Simulation summary

CaCuMnTe3 (space group P21/m) by r2SCAN+rVV10 → bulk modulus B_0 40 GPa
Al2TeSe4 (space group I4/m) by r2SCAN+rVV10 → bulk modulus B_0 27 GPa
AgAuS2 (space group C2/m) by r2SCAN+rVV10 → bulk modulus B_0 48 GPa
Sc3Zr2In3 (space group Immm) by r2SCAN → bulk modulus B_0 79 GPa
TiSbTe4 (space group C2/m) by r2SCAN+rVV10 → bulk modulus B_0 32 GPa
BaMg2Ga2N4 (space group Cm) by r2SCAN → bulk modulus B_0 129 GPa
CaY3Ag4 (space group P4/mmm) by r2SCAN → bulk modulus B_0 63 GPa
HfIn2Ga (space group I4/mmm) by r2SCAN → bulk modulus B_0 96 GPa
LiNH2SO3 (space group Pca21) by r2SCAN → bulk modulus B_0 15 GPa
Ba2Sr3InAl5 (space group P-6m2) by r2SCAN → bulk modulus B_0 31 GPa
K3CuP2S7 (space group P21/c) by r2SCAN+rVV10 → bulk modulus B_0 22 GPa
LaYIn3 (space group Cmcm) by r2SCAN → bulk modulus B_0 56 GPa
HfZr2 (space group Cmcm) by r2SCAN → bulk modulus B_0 100 GPa
C14H8Cl2O2 (space group P2/c) by r2SCAN+rVV10 → bulk modulus B_0 13 GPa
La3Mg3Pd2In (space group P-62m) by r2SCAN → bulk modulus B_0 57 GPa
rock-salt VC (space group Fm-3m) by r2SCAN → bulk modulus B_0 323 GPa
CrVO3 (space group R-3) by r2SCAN+U → bulk modulus B_0 229 GPa
Zn2SnSiAs4 (space group I-4) by r2SCAN → bulk modulus B_0 69 GPa
Sr2NiTaO6 (space group I4/m) by r2SCAN+U → bulk modulus B_0 159 GPa
Pt3AuZn4 (space group P4/mmm) by r2SCAN → bulk modulus B_0 175 GPa
V3O7 (space group Pmmn) by r2SCAN+U+rVV10 → bulk modulus B_0 74 GPa
Ni5Rh4Ir (space group C2/m) by r2SCAN → bulk modulus B_0 240 GPa
ZrGa3 (space group I4/mmm) by r2SCAN → bulk modulus B_0 109 GPa
Li4TaNb3O12 (space group R3) by r2SCAN → bulk modulus B_0 121 GPa